Calculated properties

When Th$_{3}$Si$_{2}$ in No. 127 is calculated with r²SCAN, the width of the hyperbolic range of photon energy is 0.00 eV, the chroma C* is 4, the lightness L* is 83, the redness a* is 0.00, the yellowness b* is 4 and the least plasma energy over polarisations is 2.73 eV.
We ran r²SCAN on Sn$_{5}$Li$_{2}$ in No. 127 and found that its width of the hyperbolic range of photon energy is 0.00 eV, its chroma C* is 1, its lightness L* is 95, its redness a* is -1, its yellowness b* is 0.00 and its least plasma energy over polarisations is 7.45 eV.
We ran r²SCAN on Pd$_{2}$Te in No. 129 and found that its width of the hyperbolic range of photon energy is 0.00 eV, its chroma C* is 8, its lightness L* is 74, its redness a* is 7, its yellowness b* is 4 and its least plasma energy over polarisations is 4.51 eV.
When AlY$_{2}$Ge$_{2}$ in No. 127 is calculated with r²SCAN, the width of the hyperbolic range of photon energy is 0.00 eV, the lightness L* is 79, the least plasma energy over polarisations is 3.03 eV and the plasmonic quality −ε1/ε2 at 633 nm is 0.00.